PET-OMAD-S (machine-learned potential) predicts that AlSiCN (P3m1, No. 156) has a G_VRH of 137.6 GPa, a VRH-averaged elastic modulus E of 335.4 GPa, a c11 of 418.8 GPa, a c12 of 114.9 GPa, a c13 of 78.61 GPa and a c33 of 407.9 GPa.
MACE-MPA-0 (machine-learned potential) gives KAg2SbSe4 (I-42m, No. 121) (biaxially strained by -1% in the (100) plane) a V/N of 30.7 Å3/atom.
r2SCAN meta-GGA gives Sr2CaLaIr (P4/mmm, No. 123) a length of lattice vector a of 6.068 Å, a unit-cell edge length c of 5.502 Å, a theoretical density of 4.478 g/cm3 and an avg. NN distance rNN of 3.133 Å.
DFT (PBEsol) gives MgBe4S2Se3 (Imm2, No. 44) an elastic Debye temperature θD of 424.9 K.